TiAl(101) coating on NiGe(111) by r2SCAN+rVV10 => separation between the metal and substrate slabs 2.02 angstrom
Co(0001) coating on MoO2(100) by r2SCAN+rVV10 => separation between the metal and substrate slabs 1.66 angstrom
Ag(001) coating on SrO-ended SrTiO3(001) by r2SCAN+rVV10 => separation between the metal and substrate slabs 2.65 angstrom
Sc(0001) on Ni2Si(100) (Co2Si structure) by r2SCAN+rVV10 => separation between the metal and substrate slabs 1.54 angstrom
NiAl(110) on NaF(001) (rock salt structure) by r2SCAN+rVV10 => separation between the metal and substrate slabs 2.27 angstrom
Sb(0001) on BeAl2O4(100) (olivine structure) by r2SCAN+rVV10 => separation between the metal and substrate slabs 2.45 angstrom
Cu(001) coating on baddeleyite-structured HfO2(001) by r2SCAN+rVV10 => separation between the metal and substrate slabs 1.66 angstrom
Ag(111) coating on MgTiO3(10−14) by r2SCAN+rVV10 => separation between the metal and substrate slabs 1.98 angstrom
La(001) coating on BaF2(111) by r2SCAN+rVV10 => separation between the metal and substrate slabs 2.54 angstrom
Pd(001) coating on ZrSiO4(100) by r2SCAN+rVV10 => separation between the metal and substrate slabs 1.85 angstrom
RuAl(110) on Y2SiO5(−111) (X2 oxyorthosilicate structure) by r2SCAN+rVV10 => separation between the metal and substrate slabs 1.77 angstrom
Rh(111) coating on LiF(110) by r2SCAN+rVV10 => separation between the metal and substrate slabs 2.41 angstrom
Pb(111) coating on BaF2(111) by r2SCAN+rVV10 => separation between the metal and substrate slabs 2.93 angstrom
Cr(110) coating on TiC(110) by r2SCAN+rVV10 => separation between the metal and substrate slabs 1.41 angstrom
Nb(110) on Y-ended YB2(0001) (aluminium diboride structure) by r2SCAN+rVV10 => separation between the metal and substrate slabs 2.88 angstrom
Zn(0001) coating on KTaO3(110) by r2SCAN+rVV10 => separation between the metal and substrate slabs 2.40 angstrom